Computed values

TiSi2(001) (Strukturbericht C54, clean surface), C atom (in C3H9Si; bonded to 3 H and Si; one of 2 alike) of reacted SiMe3F (split into C3H9Si (on Si and Ti) and F (on Ti)), coverage 0.64 per nm²; r²SCAN ΔSCF on r²SCAN+rVV10 geometries (remark: its lab check passed, but had no case like this; the thin slab distorts; the surface is metastable, as it has a lower form; other products may be lower); core-level C 1s binding energy (from the Fermi level, calibrated to one measured line) 284.44 eV